Computed values

## Rh-site Cr at the [1-10] symmetric tilt Σ3 (111) grain boundary in CsCl-type RhAl, Γ = 1/0.61 atoms/nm²
GGA-PBEsol results
remark: not checked against measurements
impurity segregation energy at the most favourable site with respect to a substitutional lattice site in bulk RhAl (negative = exothermic): -0.28 eV